Calculated properties

Li2NaPS4 [I-42m, No. 121] | r²SCAN | nearest-neighbour P–S distance: 2.05 Å | nearest-neighbour Li–S distance: 2.44 Å | nearest-neighbour Na–S distance: 2.97 Å